Crystal & Case & Theory & Remark & Result \\
\hline
amorphous SiO₂ with a surface Si-CH₃ density of 4.1 nm⁻² & O atom (in a molecule with no bond to the surface; bonded to H and C; donating an H bond to O) of intact adsorbed CF3COOH, coverage 0.69 × 10¹⁴ cm⁻² & PBEsol ΔSCF on r2SCAN+rVV10 geometries & not checked against measurements; one small patch, and a learned potential made the glass & XPS chemical shift of O 1s vs. O bonded to H and C in the free CF₃COOH molecule -2.19 eV \\
TiN(111) with a full NH adlayer extending the nitrogen sublattice & O atom (in ClMoO2; bonded to Mo; accepting 2 H bonds from N; one of 2 alike) of the adsorbed product of the step N-H* + MoO2Cl2 → N-MoO2Cl* + HCl, coverage 1.08 × 10¹⁴ cm⁻² & RPBE ΔSCF on r2SCAN+rVV10 geometries & not checked against measurements; an idealized termination; the product may have lower forms & O 1s binding energy shift relative to O bonded to Mo in gas-phase MoO₂Cl₂ (work function of the adsorbate-free surface added) -5.68 eV \\
amorphous In-Ga-Zn oxide (In:Ga:Zn = 2:1:3) & O atom (of a hydroxyl; neighbours Zn at 1.89 Å (which has 4 O), Zn at 2.04 Å (5 O), In at 2.30 Å (6 O); H at 0.970 Å; 0.97 Å from the defect) at interstitial H (charge +1; as a hydroxyl; nearest metals Zn at 2.3 Å, Zn at 2.4 Å, Ga at 2.5 Å, In at 2.9 Å and In at 2.9 Å) & HSE06 ΔSCF on r2SCAN geometries & a learned potential made the glass; without the cell's charged background, about 0.2 eV higher per unit of positive charge & O 1s core-level binding energy shift relative to the O average in the defect-free film 1.53 eV \\
m-hafnia & Si(Hf)–Sn(Hf) pair, charge -2, atom: O with 1 Si at 1.66 Å, 1 Hf at 2.10 Å and 1 Sn at 2.42 Å, 1.7 Å from the defect & r2SCAN ΔSCF & such values missed their lab check & oxygen 1s core-electron binding energy minus its value at the same site in the defect-free lattice -0.03 eV; O 1s core-level shift with respect to the site-averaged pristine bulk value -0.28 eV; initial-state component of the oxygen 1s XPS chemical shift, referenced to the same crystallographic site in the defect-free host -0.12 eV; core-hole screening component of the oxygen 1s XPS chemical shift vs. the same crystallographic site in the defect-free crystal 0.09 eV \\
Al2O3 on Al0.25Ga0.75N(0001) & O atom (bonded to 4 Al at 1.78 to 2.15 Å; 2.4 Å from the defect's centre; 4.9 Å into the amorphous Al2O3 from the interface at the Ga face (0001) of Al0.25Ga0.75N) at an O vacancy (charge 0; 3.9 Å into the amorphous Al2O3 from the interface at the N face (000-1) of Al0.25Ga0.75N) in a stack & PBEsol ΔSCF on HSE06 geometries & atoms' shifts narrowly missed their lab check; one small model of the interface; the glass has partly ordered & O 1s XPS peak shift toward higher binding energy from the average position inside the amorphous Al₂O₃ before the defect is introduced -0.25 eV; O 1s ΔBE (initial-state part, ref. mean BE inside a-Al₂O₃ without the defect) 0.09 eV; final-state shift ΔEFS(O 1s) vs. the mean line inside a-Al₂O₃ without the defect -0.34 eV \\
SiO2 on Si(110) & O atom (bonded to 2 Si at 1.63 to 1.64 Å with an angle of 144°; 3.3 Å from the defect's centre; 0.9 Å into the amorphous SiO2 from the interface) at a Si dangling bond (backed by three Si, a centre of the Pb family) (charge +1; 1.0 Å into the Si from the interface) in a stack & HSE06 ΔSCF & atoms' shifts narrowly missed their lab check; one small model of the interface & O 1s XPS peak shift toward higher binding energy from the average position inside the amorphous SiO₂ before the defect is introduced -0.40 eV \\
SiO₂ on the polar planes of SiC (4H polytype) & O atom (bonded to 1 C at 1.39 Å and 1 Si at 1.64 Å with an angle of 104°; bonded to the added C; 2.0 Å into the amorphous SiO2 from the interface at the C face (000-1) of 4H-SiC) at interstitial C (charge -1; spin moment 1 μB; 1.8 Å into the amorphous SiO2 from the interface at the C face (000-1) of 4H-SiC) in a stack & PBEsol ΔSCF on HSE06 geometries & atoms' shifts narrowly missed their lab check; one small model of the interface; the mean of any spin-split line & O 1s XPS peak shift toward higher binding energy from the average position inside the amorphous SiO₂ before the defect is introduced -0.98 eV \\
fluorinated wurtzite ZnO(0001), with 5.6 bridging F per nm² & surface O atom (bonded to 4 Zn; 2.0 Å below the surface's top heavy atom; one of 6 alike) & PBEsol ΔSCF on r2SCAN+rVV10 geometries & its lab check passed, but had no case like this; the slab has an unscreened polarization field; the slab's own field lowers the top's lines by roughly 0.2 eV against the substrate's & O 1s CLS relative to the substrate component -0.18 eV \\
amorphous HfO2 on monolayer WS2 & O atom (bonded to 3 Hf at 2.15 to 2.31 Å; 0.0 Å from the defect's centre; 2.0 Å into the amorphous HfO2 from the interface) at an O dangling bond (backed by three Hf) (charge -1; 2.0 Å into the amorphous HfO2 from the interface) in a stack & HSE06 ΔSCF on HSE06+D3(BJ) geometries & atoms' shifts narrowly missed their lab check; one small model of the interface & O 1s XPS peak shift toward higher binding energy from the average position inside the amorphous HfO₂ before the defect is introduced -0.70 eV \\
TiN(001)/m-HfO₂(010)/TiN(001) (+3.7 O/nm²) & O atom (bonded to 1 Ti at 2.08 Å and 3 Hf at 2.19 to 2.25 Å; 2.8 Å from the defect's centre; 2.1 Å into the monoclinic HfO2(010) from the electrode's outer plane) at an O vacancy (2.0 Å into the monoclinic HfO2(010) from the electrode's outer plane) in a stack & LAK ΔSCF on r2SCAN geometries & atoms' shifts narrowly missed their lab check; one small model of the interface; includes a wider rearrangement of the stack; atoms move off their sites; the defect has rebonded away from its first site & O 1s CLS vs. the same atom with the defect absent 0.34 eV \\
HfO₂/Si(001) interface & O atom (bonded to 4 Hf at 2.07 to 2.42 Å; 4.0 Å from the defect's centre; 2.9 Å into the amorphous HfO2 from the interface) at a Si dangling bond (backed by three Si) with Sb in place of the Si (charge 0; 0.3 Å into the Si from the interface) in a stack & HSE06 ΔSCF & atoms' shifts narrowly missed their lab check; one small model of the interface & O 1s CLS vs. the same atom with the defect absent -0.08 eV \\
low-density a-InGaZnO₄ (ρ = 5.53 g/cm³) & O atom (neighbours Ga at 1.82 Å (which has 4 O), Zn at 1.95 Å (4 O), Ga at 1.96 Å (3 O); 3.04 Å from the defect) at an O vacancy (charge 0; the missing O was bonded to 1 In and 2 Ga; nearest metals Ga at 1.5 Å, In at 1.7 Å, Ga at 2.5 Å, Zn at 3.3 Å and In at 3.4 Å) & LAK ΔSCF on r2SCAN geometries & not checked against measurements; a learned potential made the glass & O 1s core-level binding energy shift relative to the O average in the defect-free film -0.16 eV \\